{"formula": "Th3C4N2", "sg": "C2/m", "xc": "r²SCAN", "formation energy per atom [eV per atom]": -0.83}
{"formula": "chromium oxide hydroxide", "sg": "Pnma", "xc": "r2SCAN+U", "formation energy per atom [eV per atom]": -1.92, "expt.": "Cr2O3(H2O) (phase not stated): formation enthalpy = -358 kcal/mol, or -1.94 eV/atom (298 K)"}
{"formula": "CeMnSi2", "sg": "Cmcm", "xc": "r²SCAN", "formation energy per atom [eV per atom]": -0.65}
{"formula": "Cs10Cu2Te2Se5", "sg": "Cm", "xc": "GGA-PBE", "formation energy per atom [eV per atom]": -0.93}
{"formula": "cubic perovskite cesium calcium fluoride", "xc": "r2SCAN+rVV10", "formation energy per atom [eV per atom]": -3.79}
{"formula": "Li15Ga4", "sg": "P-1", "xc": "GGA-PBE", "formation energy per atom [eV per atom]": -0.20}
{"formula": "YTa2C2", "sg": "R-3m", "xc": "GGA-PBE", "formation energy per atom [eV per atom]": -0.47}
{"formula": "Y2Mg3Rh8Bi3", "sg": "P4/mmm", "xc": "r²SCAN", "formation energy per atom [eV per atom]": -0.50}